At the PET-OMat-S (machine-learned potential) level, InGaZnO4 (R3m) (uniaxial strain ε = +0.75% along [1-100]) shows an energy relative to the unstrained structure of 0.308 meV/atom and a uniaxial tensile stress (negative in compression) of 1.107 GPa. According to DFT-PBEsol, Mg3BN3 (P4/mmm) (+1.2% uniaxial strain along [110]) has an energy relative to the unstrained structure of 0.643 meV/atom and a uniaxial tensile stress (negative in compression) of 1.671 GPa. At the rev-vdW-DF2 level, Hf2SnSSe5 (P3m1) (+1.6% uniaxial strain along [11-20]) shows an energy relative to the unstrained structure of 2.139 meV/atom and a uniaxial tensile stress (negative in compression) of 1.666 GPa. At the DFT-r2SCAN level, chalcopyrite MgSiP2 (I-42d) (+3% uniaxial strain along [100], other dimensions held) shows an energy relative to the unstrained structure of 7.411 meV/atom and a uniaxial tensile stress (negative in compression) of 3.801 GPa. According to DFT-r2SCAN, In4AsPBi2 (I-4) (+1.5% biaxial strain in the (001) plane, other dimensions held) has an energy relative to the unstrained structure of 4.578 meV/atom and an average in-plane normal stress (+ tensile, − compressive) of 1.463 GPa. At the r²SCAN+D3(BJ) level, NaScBi2O6 (R3) (-1.5% (0001) biaxial strain) shows an energy relative to the unstrained structure of 4.403 meV/atom and an average in-plane normal stress (+ tensile, − compressive) of -3.388 GPa. At the PET-MAD-S 1.6 (machine-learned potential) level, Cd2Zr3O8 (C2/m) (-0.8% uniaxial strain along [001]) shows an energy relative to the unstrained structure of 0.531 meV/atom and a uniaxial tensile stress (negative in compression) of -1.383 GPa. According to PET-MAD-S 1.6 (machine-learned potential), CsRbNaAlH6 (F-43m) (+1% (001) biaxial strain) has an energy relative to the unstrained structure of 0.399 meV/atom and an average in-plane normal stress (+ tensile, − compressive) of 0.419 GPa. According to DFT-PBEsol, CdZnSi2As4 (I-4) (+2% (100) biaxial strain) has an energy relative to the unstrained structure of 5.664 meV/atom and an average in-plane normal stress (+ tensile, − compressive) of 1.978 GPa. According to PET-OMAD-S+D3(BJ) (machine-learned potential), Al3PSb2 (I-4m2) (-1% (110) biaxial strain) has an energy relative to the unstrained structure of 1.377 meV/atom and an average in-plane normal stress (+ tensile, − compressive) of -0.878 GPa. According to MACE-MPA-0+D3(BJ) (machine-learned potential), wolframite-type ZnWO4 (uniaxial strain ε = -1% along [010]) has an energy relative to the unstrained structure of 0.510 meV/atom and a uniaxial tensile stress (negative in compression) of -1.466 GPa. At the DFT-PBEsol level, Mg4SSe2Te (P-4m2) (-1.6% uniaxial strain along [110]) shows an energy relative to the unstrained structure of 0.533 meV/atom and a uniaxial tensile stress (negative in compression) of -0.385 GPa. At the WC level, TaInS2 (P-6m2) (+2.4% uniaxial strain along [0001], other dimensions held) (remark: doubtful) shows an energy relative to the unstrained structure of 4.955 meV/atom. At the SevenNet-0+D3(BJ) (machine-learned potential) level, rhombohedral KNbO3 (R3m) (+1% biaxial strain in the (0001) plane) shows an energy relative to the unstrained structure of 2.109 meV/atom and an average in-plane normal stress (+ tensile, − compressive) of 2.504 GPa. According to CHGNet 0.3.0 (machine-learned potential), Ti2CuPd5 (I4/mmm) (-3.6% equibiaxial strain in (001), other strain components zero) has an energy relative to the unstrained structure of 46.31 meV/atom and an average in-plane normal stress (+ tensile, − compressive) of -16.72 GPa. According to DFT-r2SCAN, LaTiTaO6 (P-31c) (+1% equibiaxial strain in (0001), other strain components zero) has an energy relative to the unstrained structure of 3.544 meV/atom and an average in-plane normal stress (+ tensile, − compressive) of 4.107 GPa. According to DFT-r2SCAN, gamma-CsPbI3 (Pnma) (under uniaxial strain of -2.4% in the [100] direction, other dimensions fixed) has an energy relative to the unstrained structure of 1.461 meV/atom and a uniaxial tensile stress (negative in compression) of -0.441 GPa. According to rigid-ion Morse (force field), MgZnO2 (R-3m) (under uniaxial strain of +1.6% in the [0001] direction, other dimensions fixed) has an energy relative to the unstrained structure of 2.422 meV/atom and a uniaxial tensile stress (negative in compression) of 5.177 GPa. At the BLYP level, Cr2FeAl (Pmmm) (+2.4% (001) biaxial strain) (remark: doubtful: the cells may be in different spin or electronic states, so their differences needn't come from the stated change) shows an energy relative to the unstrained structure of -22.10 meV/atom and an average in-plane normal stress (+ tensile, − compressive) of 3.724 GPa. According to DFT-r2SCAN, chalcopyrite CuAlS2 (uniaxial strain ε = +1% along [001]) has an energy relative to the unstrained structure of 0.381 meV/atom and a uniaxial tensile stress (negative in compression) of 0.672 GPa. At the Stillinger-Weber (force field) level, Cd3Hg2Se5 (R3m) (+1% (10-10) biaxial strain) shows an energy relative to the unstrained structure of 1.657 meV/atom and an average in-plane normal stress (+ tensile, − compressive) of 0.944 GPa. According to rVV10, AlBiSe (P21/m) (+2.4% uniaxial strain along [010]) has an energy relative to the unstrained structure of 2.808 meV/atom and a uniaxial tensile stress (negative in compression) of 1.202 GPa. According to DFT-PBEsol, Al2NP (Pmc21) (uniaxial strain ε = -3% along [010]) has an energy relative to the unstrained structure of 6.650 meV/atom and a uniaxial tensile stress (negative in compression) of -4.703 GPa. At the PET-OMat-S (machine-learned potential) level, rock-salt NbC (+1.8% shear deformation between [110] and [001]) shows an energy relative to the unstrained structure of 1.230 meV/atom and a shear stress τ of 1.986 GPa. According to DFT-HSE06, BaHgAsH (P4/nmm) (-1.5% (001) biaxial strain) (remark: doubtful: it relaxed to a cell whose proportions differ from the given one's by over 8%) has an energy relative to the unstrained structure of 2.182 meV/atom and an average in-plane normal stress (+ tensile, − compressive) of -1.090 GPa. According to GFN1-xTB (tight binding), InAl4PAs4 (R3m) (uniaxial strain ε = +1.5% along [0001]) has an energy relative to the unstrained structure of 1.416 meV/atom and a uniaxial tensile stress (negative in compression) of 1.350 GPa. According to EAM (force field), CuAl2-type Ta2Ni (+1% (100) biaxial strain) has an energy relative to the unstrained structure of 1.299 meV/atom and an average in-plane normal stress (+ tensile, − compressive) of 1.327 GPa. According to GFN1-xTB (tight binding), AlB3P4 (Cm) (+0.8% (010) biaxial strain) has an energy relative to the unstrained structure of 1.629 meV/atom and an average in-plane normal stress (+ tensile, − compressive) of 2.263 GPa. At the DFT-r2SCAN level, GaAl7N8 (Cmmm) (+2% (001) biaxial strain) shows an energy relative to the unstrained structure of 13.95 meV/atom and an average in-plane normal stress (+ tensile, − compressive) of 13.13 GPa. According to r²SCAN+rVV10, Mg4SnSe2Te3 (R3m) (+2% biaxial strain in the (0001) plane, other dimensions held) has an energy relative to the unstrained structure of 7.681 meV/atom and an average in-plane normal stress (+ tensile, − compressive) of 2.366 GPa. At the DFT-r2SCAN level, gamma-Si3N4 (Fd-3m) (+2% biaxial strain in the (111) plane) shows an energy relative to the unstrained structure of 17.00 meV/atom and an average in-plane normal stress (+ tensile, − compressive) of 15.86 GPa. At the DFT-PBEsol level, Mg2GaPN4 (Pmn21) (+0.8% (001) biaxial strain) shows an energy relative to the unstrained structure of 1.491 meV/atom and an average in-plane normal stress (+ tensile, − compressive) of 2.674 GPa.